DFT results

Task: estimate the DFT (LDA) result for wurtzite AlN doped with 8.33% Lu on the cation sites ((0001) film, +2% epitaxial strain, one Al₄₄Lu₄N₄₈ SQS supercell) (remark: not checked against measurements).
Answer: open-circuit longitudinal sound velocity along the c axis 8.86 km/s

Q: What does PBEsol on r²SCAN geometries give for an Co atom dissolved interstitially in amorphous Si₂N₂O (q = +1, midgap Fermi level, mean over the most stable site in each supercell) (remark: not checked against measurements; a learned potential made the glass; the guest binds to a flaw of the glass in some cells)?
A: The solution energy relative to bulk Co is 2.68 eV and the solution energy referenced to the isolated Co atom is -3.14 eV.

Q: What does r²SCAN+rVV10 give for the originally bare (101̄0) face of wurtzite-type ZnO after uptake of 4.5 HCl molecules per square nanometer (lateral cell area of 1.34 nm²) (remark: from a provisional projection)?
A: The bond-averaged Cl-Zn ICOHP for added Cl atoms with Zn coordination number 2 is -1.60 eV and the ICOBI bond index of the Cl–Zn bonds, averaged over added Cl with Zn coordination number 2 is 0.25.

Q: What does HSE06 on r²SCAN+rVV10 geometries give for polar orthorhombic (Pca21) ZrO2 (clamped to the polar phase's (001) plane at +2% biaxial strain, in its own lowest orientation) (remark: not checked against measurements)?
A: The top of the occupied states relative to that of the polar orthorhombic Pca2_1 film, anion-aligned is -0.02 eV and the ΔE_CBM vs polar Pca21 film (anion alignment) is -0.13 eV.

Q: What does PBE0-D3(BJ)//ωB97X-D3(BJ) give for the gas-phase dissociative electron attachment e⁻ + Ga(NMe2)3 → Ga(NMe2)2⁻ + NMe2 (remark: not checked against measurements)?
A: The thermochemical onset at 0 K is 1.44 eV.

Task: estimate the PBEsol + transition-state theory with r²SCAN vibrations result for the Ti adatom on Si-terminated C49 TiSi2(021) (ideal cut) (remark: the same calculation in r2SCAN missed its lab check on pure metals' adatoms; uses lower magnetic states in which it wasn't relaxed; another, rearranged cut of this plane is lower; this ideal face wouldn't be stable in equilibrium).
Answer: log10 D of the defect itself, not weighted by its concentration, in cm²/s at 300 °C along [100] -15.0, log10 of the mass-transfer surface diffusivity δs·Ds in cm^3/s along [100] at 100 °C, stoichiometric composition -47.9, log10 of the mass-transfer surface diffusivity δs·Ds in cm^3/s along [100] at 300 °C, stoichiometric composition -34.5 and log10 of the mass-transfer surface diffusivity δs·Ds in cm^3/s along [100] at 400 °C, stoichiometric composition -30.7

Task: estimate the B3LYP-D4/C-PCM result for the fifth transition state in the aqueous cleavage of the Si-N bond of Si(NH2)3-NH2 (a cluster model of silicon nitride) by HF with acetic acid (3 further explicit waters, etchant at 1 mol/L, its parts already together, associative path; at this point: H transfer).
Answer: distance between the central Si and the leaving N 1.966 Å and magnitude of the imaginary vibrational frequency 1019 1/cm

Q: What does r²SCAN+rVV10 give for a shorted capacitor of wurtzite AlN (0001) between Co-ended CoSi2(001) electrodes (8 cation planes thick, fluorite-type CoSi2 strained to fit the film, abrupt single-domain model, planes counted from the interface that the polarization points away from) (remark: not checked against measurements; an electrode reconstructed)?
A: The mean cation Bader charge q_Bader in cation plane 1 is 2.40 e, the mean cation Bader charge q_Bader in cation plane 2 is 2.40 e, the mean cation Bader charge q_Bader in cation plane 3 is 2.40 e, the mean cation Bader charge q_Bader in cation plane 4 is 2.40 e, the mean cation Bader charge q_Bader in cation plane 5 is 2.40 e and the mean cation Bader charge q_Bader in cation plane 6 is 2.40 e.

Q: What does scalar-relativistic ωB97M-V give for the O–As pair (neutral atoms, isolated) (lowest electronic state obtained, classical binary collision, repulsive part of the potential only, energy in the centre-of-mass frame) (remark: not checked against measurements)?
A: The transport cross-section σtr at E = 100 eV is 2.47 Å², the transport cross-section σtr at E = 300 eV is 1.46 Å², the transport cross-section σtr at E = 1000 eV is 0.680 Å² and the transport cross-section σtr at E = 3000 eV is 0.305 Å².

Task: estimate the r²SCAN molecular dynamics result for one impact of a neutral 35 eV Ar atom on clean m-HfO₂(1̄11) (incident along the normal, aimed at a point 0.1 Å from the highest atom, which is O, on a line that passes 0.10 Å from O at the top and 1.82 Å from Hf 0.9 Å below the top, slab at 0 K, depths below the host's highest atom, negative above it) (remark: one trajectory, not a mean).
Answer: kinetic energy carried by the projectile 1 fs into the trajectory 35.00 eV, kinetic energy carried by the projectile 6 fs into the trajectory 34.84 eV, kinetic energy carried by the projectile 11 fs into the trajectory 33.06 eV, kinetic energy carried by the projectile 16.5 fs into the trajectory 22.92 eV, kinetic energy carried by the projectile 20.5 fs into the trajectory 11.29 eV and kinetic energy carried by the projectile 26.1 fs into the trajectory 3.36 eV

Q: What does LC-ωPBE-D3(BJ)/SMD//B3LYP-D4 give for F⁻ attack on a GeH₃-SiH₃ cluster representing SiGe with Ge–Si bond rupture in aqueous medium (3 additional explicit water molecules, 1 M etchant, direct pathway without adduct formation) (remark: this method missed its lab check)?
A: The Gibbs free energy of the reactant complex relative to the separated reactants at 25 °C is 34.1 kJ mol⁻¹, the Gibbs energy of the first intermediate relative to the separated reactants (with the bond broken and a new group on the center, 25 °C) is 180.2 kJ/mol, the Gibbs energy of the 2nd intermediate with respect to the infinitely separated reactants at 25 °C (bond ruptured, new group attached to the centre) is 173.8 kJ mol⁻¹, the G_rel of the 3rd TS (H transfer, T = 25 °C, zero at separated reactants) is 177.6 kJ mol⁻¹ and the free energy of the product complex with respect to the isolated reactants at 25 °C is 49.6 kJ mol⁻¹.

Task: estimate the PBE0-D3(BJ)//ωB97X-D3(BJ) result for a gas-phase ligand-exchange intermediate (reactants IrF₆ + Al(CH₃)₃, products Ir(CH₃)F₅ + Al(CH₃)₂F) (quartet, whose only reacting bonds are the old Ir-F and the new Al-F) (remark: not checked against measurements; strong spin-orbit coupling is left out).
Answer: enthalpy at 298 K with respect to the infinitely separated reactants -213.2 kJ mol⁻¹

Q: What does r²SCAN ΔSCF give for a tin-for-silicon substitution in low quartz (silica) (charge 0, atom: O with 1 Si at 1.61 Å and 1 Sn at 1.91 Å, 1.9 Å from the defect) (remark: such values missed their lab check)?
A: The O 1s core-level shift relative to the perfect crystal is -0.55 eV, the initial-state term of ΔEB(O 1s) (defective minus perfect crystal) is 0.04 eV and the final-state term of the O 1s CLS (referenced to the defect-free bulk) is -0.59 eV.

Q: What does rev-vdW-DF2 give for O adatom on Rh(111) precovered with 4.0 Cl atoms per nm² (simulation cell of 1.01 nm² in the surface plane) (remark: this method missed its lab check on clean surfaces)?
A: The energy of formation from H₂O(g) and H₂(g) is 0.55 eV and the ΔE_ads relative to the clean surface (positive = weaker adsorption) is 0.34 eV.

Q: What does rev-vdW-DF2 give for the reaction TiBr4(g) + 11/6 (CH3)2NNH2(g) → TiN(s) + 11/6 CH3NCH2(g) + 1/6 N2(g) + 4 HBr(g) + 1/2 NH3(g) (remark: this method missed its lab check, putting depositions too far uphill)?
A: The ΔE_elec of reaction is 1.67 eV, the Gibbs free energy of reaction at 200 °C and 1 bar partial pressure of each gas is -1.41 eV, the Gibbs free energy of reaction at 300 °C and 1 bar partial pressure of each gas is -1.92 eV and the Gibbs free energy of reaction at 400 °C and 1 bar partial pressure of each gas is -2.43 eV.

Q: What does ωB97M-V/SMD//B3LYP-D4 give for aqueous germanium–germanium bond oxidation in the GeH₂(OH)–GeH₃ cluster model of Ge with peracetic acid as the oxidant (3 more waters included explicitly, 1 mol dm⁻³ etchant, oxidation proceeds stepwise) (remark: this method missed its lab check; probably too high, as this functional overestimates saddles with a long O-O bond)?
A: The electronic energy of the second transition state relative to the separated reactants (Ge-O forms, Ge-Ge breaks, O-O breaks and 4 H transfers) is 58.9 kJ/mol.

Q: What does r²SCAN+rVV10//rev-vdW-DF2 give for CH3C adsorbed on Si-terminated TaSi2(10-12) (remark: the same calculation in rev-vdW-DF2 missed its lab check)?
A: The energy of formation from CH₄(g) and H₂(g) is 1.49 eV.

Q: What does ωB97M-V/C-PCM//B3LYP-D4 give for Si–Si scission by aqueous N(CH₃)₄⁺/OH⁻ in SiH(SiH₃)₂-SiH₃ (Si cluster model) (associative reaction path, 1 M etchant as a preformed complex, 3 added explicit waters) (remark: this method missed its lab check)?
A: The largest free energy barrier at 25 °C measured from the reactants or any preceding minimum is 37.6 kJ mol⁻¹ and the log10 of the Eyring rate constant per bond (s⁻¹) at 25 °C and 1 M preassociated etchant is 6.2.

Q: What does RPBE//rev-vdW-DF2 give for the reaction CH2CH* → C2H2* + H* on Si-terminated tetragonal MoSi2(112) (remark: the surface itself rearranges)?
A: The transition-state energy relative to the adsorbed reactant is 1.77 eV.

Q: What does LAK ΔSCF on r²SCAN geometries give for a Zn atom (with a share of the trapped electrons; neighbours O at 1.96, 2.02 and 2.13 Å; nearest metal Zn at 2.54 Å; 1.44 Å from the defect) at an O vacancy (charge 0; the missing O was bonded to 1 In and 3 Zn; nearest metals Zn at 1.4 Å, Zn at 1.8 Å, In at 2.0 Å, Zn at 2.5 Å and Zn at 3.1 Å) in amorphous In-Zn-O with In:Zn = 1:3 (remark: not checked against measurements; a learned potential made the glass; the structure isn't a minimum in HSE06)?
A: The Zn 2p BE shift vs. mean Zn BE of the defect-free film is -0.04 eV.

Q: What does PBE0-D3(BJ) give for the gas-phase reaction AlMe2Cl(AsH3) → AlMe2Cl + AsH3?
A: The Al-As internuclear distance to the outgoing ligand in the undissociated reactant is 2.681 Å, the sum of Wiberg-Mayer bond orders to the leaving ligand is 0.45, the relaxed force constant of the bond that breaks is 39 N/m, the total Bader charge of the departing ligand in the reactant complex is 0.04 e and the unrelaxed electronic dissociation energy is 65 kJ mol⁻¹.

Q: What does DD-r²SCAN give for Ag on Ti's site in rutile TiO2 in P42/mnm (net spin 1 μB at charge 0 and 0 μB at charge -1, in a metastable form at charge 0) (remark: the spin is unsure; depends on the cell's size; such barriers missed their lab check, and real ones can be far lower)?
A: The nonradiative electron capture barrier in the Marcus approximation, charge state 0 before capture is 1.02 eV.

Q: What does r²SCAN+rVV10 give for wurtzite AlN with Zn on 16.7% of the cation sites and V on 8.33% of the cation sites (stress-free, one quasi-random Al36Zn8V4N48 cell)?
A: The average Bader charge of Al is 2.50 e, the average Bader charge of Zn is 1.11 e, the average Bader charge of V is 2.00 e and the average Bader charge of N is -2.23 e.

Task: estimate the ωB97M-V/SMD//B3LYP-D4 result for the cleavage of the Ge–Ge bond in GeH(GeH₃)(OH)-GeH₃ (Ge cluster model) by F⁻ in aqueous solution (3 additional explicit water molecules, 1 M etchant, direct pathway without adduct formation) (remark: this method missed its lab check; ωB97M-V's barriers for Ge and SiGe are far above those from measured etch rates).
Answer: gas-phase electronic contribution to the activation free energy at 25 °C 0.8 kJ mol⁻¹, continuum solvation term of the activation Gibbs energy ΔG‡ at 25 °C 83.7 kJ mol⁻¹, zero-point vibrational energy (ZPVE) contribution to the Gibbs energy of activation at 25 °C -9.8 kJ mol⁻¹, thermal enthalpy term in the activation free energy at 25 °C 0.4 kJ mol⁻¹ and activation entropy term −TΔS‡ at 25 °C 51.2 kJ mol⁻¹